Simulation summary

We ran PBEsol on YNbSi (001) (P4/nmm) and found that its surface energy is 0.97 J/m².

When BaNiO2 (111) (Cmcm) (spin polarisation off) is calculated with r2SCAN+U, the surface energy is 1.13 J/m².